DFT results

## FrLi3Te2 [C2/m]
r2SCAN+rVV10 shifted to the HSE06 gap results
refractive index at long wavelengths: 2.15
electronic permittivity: 4.63
refractive index at 589 nm: 2.28
birefringence at long wavelengths: 0.024
birefringence at 589 nm: 0.031
Abbe number: 12

## TiVF6 [Fm-3m]
r2SCAN+U shifted to the HSE06 gap results
refractive index at long wavelengths: 2.30
electronic permittivity: 5.30
refractive index at 589 nm: 0.20
onset of direct absorption at 1 per μm: 1.42 eV
computed onset above band gap: 0.06 eV
onset of direct absorption at 10 per μm: 1.44 eV

## Cu2InCrO4 [P-3m1]
r2SCAN+U shifted to the HSE06 gap results
refractive index at long wavelengths: 2.22
electronic permittivity: 4.91
refractive index at 589 nm: 2.31
birefringence at long wavelengths: 0.171
birefringence at 589 nm: 0.214
onset of direct absorption at 1 per μm: 3.70 eV

## strontium tellurate [I4_1/a]
r2SCAN shifted to the HSE06 gap results
refractive index at long wavelengths: 1.83
electronic permittivity: 3.33
refractive index at 589 nm: 1.86
birefringence at long wavelengths: 0.024
birefringence at 589 nm: 0.024
Abbe number: 34

## LiPuO2(PO4) [P-1]
r2SCAN shifted to the HSE06 gap results
refractive index at long wavelengths: 1.83
electronic permittivity: 3.35
refractive index at 589 nm: 1.88
birefringence at long wavelengths: 0.076
birefringence at 589 nm: 0.064
Abbe number: 19

## Tl2SiSe2S [C2/m]
r2SCAN+rVV10 shifted to the HSE06 gap results
refractive index at long wavelengths: 2.74
electronic permittivity: 7.49
refractive index at 589 nm: 3.10
birefringence at long wavelengths: 0.206
birefringence at 589 nm: 0.322
onset of direct absorption at 1 per μm: 2.29 eV

## Rb2LaPmSe4 [P2/m]
r2SCAN+rVV10 shifted to the HSE06 gap results
refractive index at long wavelengths: 2.26
electronic permittivity: 5.09
refractive index at 589 nm: 2.41
birefringence at long wavelengths: 0.120
birefringence at 589 nm: 0.165
Abbe number: 10

## SrSmInBr6 [P-31c]
r2SCAN+rVV10 shifted to the HSE06 gap results
refractive index at long wavelengths: 1.89
electronic permittivity: 3.58
refractive index at 589 nm: 1.96
birefringence at long wavelengths: 0.022
birefringence at 589 nm: 0.022
Abbe number: 18